DFT results

Formula	System	Method	CBM depth below vacuum [eV]
PbAt2	sheet, two layers, parallel, At over a deeper At	rev-vdW-DF2	4.13
Sc2Se3	2D sheet	N12-SX	4.51